We ran HSE06 on r2SCAN geometries on a Zn atom (bonded to 4 O; 3.30 Å from the defect) at an O vacancy holding one H (charge -1; as H on metal; the missing O was bonded to 1 In and 2 Zn; nearest metals Zn at 1.9 Å, In at 2.2 Å, Zn at 2.4 Å, Ga at 3.0 Å and Zn at 3.5 Å) in amorphous InGaZnO4 (remark: such values missed their lab check; a learned potential made the glass; metals trap two of the electrons, and in HSE06 such forms are almost never as stable as charge +1) and found that its nuclear quadrupole coupling constant C_Q of ⁶⁷Zn is -15.6 MHz.